First-principles data

Crystal; Case; Functional; Remark; Binding energy Eb of the gallium 2p3/2 level with respect to the vacuum level of the surface without adsorbates (calibrated to one measured line) [eV]
bare amorphous InGaZnO4; "surface Ga atom (bonded to 4 O, and to Cl of the adsorbate; 2.1 Å below the adsorbate-free surface's top heavy atom) beside intact adsorbed TiCl4, coverage 0.86 per nm²"; PBEsol ΔSCF on r2SCAN+rVV10 geometries; "its lab check passed, but had no case like this; one small patch, and a learned potential made the glass; its calibration, in a metal, may not carry over"; 1123.31
bare GaN(10-10); "surface Ga atom (bonded to 3 N, and to N of the adsorbate; level with the adsorbate-free surface's top heavy atom; Ga-N 1.92 to 1.95 Å, Ga-adsorbate N 2.02 Å; one of 2 alike) beside the adsorbed product of the step Hf(NMe2)4 → Hf(NMe2)3* + NMe2*, coverage 1.01 per nm²"; HSE06 ΔSCF on r2SCAN+rVV10 geometries; "its lab check passed, but had no case like this; its calibration, in a metal, may not carry over; the product may have lower forms"; 1122.09